DFT results

r²SCAN run on ZB indium monophosphide, Te replacing In (Te(In)), 1-in-16 replacement finished: unit-cell parameter a = 5.942 Å, ⟨d⟩ from the doped site to its 4 NNs = 2.744 Å, relative change in volume per atom = 1.820 %
PBEsol+SOC run on Heusler GdAu2In, (110) slab, d_slab = 4.9 Å finished: DOS within ~0.2 eV of E_F = 0.890 states/eV per atom, maximum spin magnetic moment on a single atom = 6.698 μB, largest orbital moment magnitude on any atom = 0.151 μB
GGA-PBEsol run on orthorhombic Zr3Rh2PdAl2In (Amm2, orthorhombic) finished: atomic volume = 17.5 Å³ per atom
G0W0+BSE run on KIO3 (Pmn21) finished: refractive index n at 589 nm with electron-hole interaction = 1.948 [lab value: KIO3 (triclinic, P1): refractive index = 1.828 (single crystal, at 500 nm, middle principal value)]
BEEF-vdW run on tetragonal Sc2InS4 (I41/amd, tetragonal), O replacing S (O(S)), 1-in-16 replacement (remark: doubtful: it includes the strain energy of another functional's geometry) finished: energy of substitution = -2.62 eV
v2-sregTM run on TaAu, (101)-oriented slab, slab thickness ca. 8 Å, Miller indices {221} in the underlying cubic lattice, Hg substitution at the outermost Au positions finished: calculated energy gap = 0.00 eV
r²SCAN+SOC run on cubic AuAg3In8 (Pm-3m, cubic), (111) slab, d_slab = 3.8 Å finished: work function = 4.23 eV
GGA-PBEsol run on monoclinic PdCu4 (C2/m, monoclinic), (010) slab, d_slab = 3.7 Å finished: specific surface energy = 1.85 J m⁻²
r²SCAN run on triclinic K3Pb2Cl8 (P-1, triclinic) finished: DOS within ~0.4 eV of E_F = 0.281 states/eV per atom
r²SCAN+rVV10 run on tetragonal Zr2Pt3NiSi4 (P-4m2, tetragonal), neutral Pt vacancy (V(Pt)) (5-fold site), 40 atoms/cell finished: DOS within ~0.4 eV of E_F = 0.414 states/eV per atom
MS0 run on trigonal Cd4Zn2S3Te3 (P3m1, trigonal), Ga replacing Cd (Ga(Cd)) (site 2 of 4), 1-in-12 replacement (remark: doubtful: it includes the strain energy of another functional's geometry) finished: energy of substitution = 1.14 eV
r²SCAN+SOC run on triclinic Ta2Mo9 (P-1, triclinic), (100) slab, d_slab = 15.5 Å finished: calculated energy gap = 0.00 eV